Within hybrid DFT (HSE06), Hg2Ta2O7 (space group No. 74) is found to have a net spin moment of 0.00 μB per atom.

a (130)-oriented Sc4GeS2 surface (space group No. 63) was studied in DFT (r2SCAN) (remark: on (130), with the saddle 0.05 eV below the gas), where its dissociative adsorption barrier of gas-phase H2 (r2SCAN) equals 0 eV.

PmN (space group Fm-3m) was studied in hybrid DFT (HSE06) (remark: 4f levels left out), where its calculated E_g (direct) equals 0.79 eV.

Within DFT (r2SCAN), BaSr2In6O12 (space group No. 174) is found to have an atomic volume of 13.7 Å^3/atom.

Within DFT (PBEsol), LiNiN (space group No. 26) (compare: mixture) is found to have a V_0 (PBEsol) of 10.40 Å^3/atom, an E_f (PBEsol) of -0.155 eV per atom and a highest PBEsol on-site magnetic moment of 0.00 μ_B.

The (101) face of CrO(PO4) (space group No. 62) was studied in DFT (r2SCAN), where its ionisation energy equals 7.21 eV.

Within hybrid DFT (HSE06), Sr2NdBiO6 (space group No. 14) (remark: 4f levels left out) is found to have a calculated E_g (direct) of 3.89 eV.

Within r²SCAN+rVV10, a (01-12)-oriented In2Te surface (space group No. 164) is found to have an electron work function of 3.80 eV.